Sr4Fe3IrSi4 (space group P-4m2) / DFT-PBEsol / a: 4.040 angstrom / unit-cell parameter c: 16.84 angstrom
ZrHgS2(11-20) (space group R-3m), 5.4 Å film / BLYP / ionization energy: 4.19 eV
RuAl12 (space group Im-3) / TASK / average DOS within approximately ±0.4 eV of the Fermi level: 0.227 states/eV per atom
Sn2As2Te5 (space group P-3m1), Cl substituting for Te (next to 3 As and 3 Sn), 1 in 20 / r2SCAN+rVV10 (remark: doubtful: the moment doesn't fit the electron count, so bands are partly filled on this k-mesh) / M_tot per cell: 0.703 μ_B / maximum atom-resolved spin moment: 0.076 μ_B
Ti2SiGe3 (space group C222), point defect Sn(Si), 1 in 6 / DFT-PBEsol / average DOS within approximately ±0.4 eV of the Fermi level: 0.392 states/eV per atom
CaMnCl6 (space group C2) / rVV10 / maximum atom-resolved spin moment: 2.791 μ_B
Hf4NbS10 (space group C2/m), point defect Cl(S) (site 3 of 5), 1 in 30 / HSE06+D3(BJ) (remark: doubtful: the cells may differ in a second way, such as a distortion that only some of them made, so their differences needn't come from the stated change) / average DOS within approximately ±0.4 eV of the Fermi level: 0.089 states/eV per atom
MoIr2Rh4Ga (space group P4/mmm) / hybrid DFT (HSE06) / bulk modulus K: 300 GPa
Zn2GaPN4 (space group I-4) / DFT (LDA) / computed bandgap energy: 2.53 eV
BaMg3 (space group Fm-3m) / PET-MAD-S 1.6 (machine-learned potential) / E_f: -0.01 eV/atom
CsCl-type CaPd(110) (space group Pm-3m), 14.7 Å film / DFT-PBEsol / E_vac − EF: 3.13 eV
La6Rh10Pt2Ga3As9 (space group C2), close pair / DFT (r2SCAN) / closest separation of the Pt atom pair: 3.660 angstrom
HfTiN2Se (space group C2/m) / PET-OMat-S (machine-learned potential) / E_f: -1.49 eV/atom
Al9Ni4Pt2 (space group R3) / hybrid DFT (HSE06) / V/N: 14.4 Å³ per atom
Tl3SeF(010) (space group P21/m), 8.4 Å film / hybrid DFT (HSE06) / electron affinity χ: 2.40 eV
CsK5H4F2 (space group C2/m) / hybrid DFT (HSE06) / average distance between K and its 6 nearest neighbours: 2.814 angstrom / average distance between Cs and its 6 nearest neighbours: 2.984 angstrom